Calculated properties

* Ba3Ac2PuN6 in C2/m: r2SCAN electron band mass 0.75 m_0
* KSb(NO3)F3 in Pbca: r2SCAN electron band mass 7.20 m_0
* In2GaVO6 in R3: r2SCAN+U electron band mass 0.34 m_0
* K3Pu(BO3)2 in C2/m: r2SCAN electron band mass 4.50 m_0
* SrAgBiSe3 in P2_1/m: r2SCAN+rVV10 electron band mass 0.30 m_0
* C19H18ClNO in P-1: r2SCAN+rVV10 electron band mass 16.00 m_0
* Cs4CaCl6 in R-3c: r2SCAN+rVV10 electron band mass 0.49 m_0
* K3Sr2WO6 in P-1: r2SCAN+U electron band mass 1.30 m_0
* FrNaCdS2 in I-4m2: r2SCAN+rVV10 electron band mass 0.24 m_0
* TlYMnSe3 in Cmcm: r2SCAN+rVV10 electron band mass 2.50 m_0
* K2TlTaO4 in Fmm2: r2SCAN electron band mass 2.30 m_0
* V4SiTe4S4 in F-43m: r2SCAN electron band mass 1.60 m_0
* YAg2F6 in C2/m: r2SCAN electron band mass 19.00 m_0
* La2CoFeO6 in R-3: r2SCAN+U electron band mass 1.30 m_0
* SrPb2CdF8 in Pmmm: r2SCAN electron band mass 0.57 m_0
* MgCdSnO4 in Imma: r2SCAN electron band mass 0.27 m_0
* LaIrO3 in Pnma: r2SCAN electron band mass 2.90 m_0
* YInTeO6 in P312: r2SCAN electron band mass 0.44 m_0
* parapierrotite (TlSb5S8): r2SCAN+rVV10 electron band mass 1.60 m_0
* Tl2BeSiTe4 in I-42m: r2SCAN+rVV10 electron band mass 0.45 m_0
* CsInO2 in Pna2_1: r2SCAN electron band mass 0.38 m_0
* C12H9ClN2S in P-1: r2SCAN+rVV10 electron band mass 4.00 m_0
* CsKSnF6 in P312: r2SCAN electron band mass 0.71 m_0
* SrYGaS4 in P2_1/m: r2SCAN electron band mass 0.57 m_0
* C14H16O5 in P-1: r2SCAN+rVV10 electron band mass 26.00 m_0
* La6Ge3Se14 in P3: r2SCAN+rVV10 electron band mass 1.20 m_0
* Sr2Sb2O7 in Imma: r2SCAN electron band mass 0.34 m_0
* Tl5PuSe4 in C2/m: r2SCAN+rVV10 electron band mass 0.33 m_0
* Sr2GeSe2S2 in Ama2: r2SCAN+rVV10 electron band mass 0.56 m_0
* alpha-Hg3S2Cl2 in I2_13: r2SCAN+rVV10 electron band mass 0.37 m_0
* RbNiInCl6 in P312: r2SCAN+U+rVV10 electron band mass 28.00 m_0
* CsNaBe2F6 in C2/c: r2SCAN electron band mass 0.56 m_0